Calculated properties

orthorhombic SrSi4O9 (Ima2) by a search for surface states (r²SCAN) -> theoretical extension of filled surface states into the gap from the valence band edge 0.00 eV